We ran DFT-r2SCAN on LaGaAs2 (Cmc21) and found that its formation energy is -0.92 eV atom⁻¹.

We ran r2SCAN+rVV10 on trigonal CuScSe₂ (#164) and found that its atomic volume is 21.0 Å³ per atom.